formula & system & method & remark & ¹¹⁵In nuclear quadrupole coupling constant (C_Q) [MHz] \\
\hline
amorphous InGaZnO_x (In/Ga/Zn molar ratio 1/2/1) & In atom (bonded to 5 O at 2.10 to 2.21 Å), defect-free, quenched sample 8 & r2SCAN with semicore states & such values missed their lab check, which had only other elements; a learned potential made the glass & 270 \\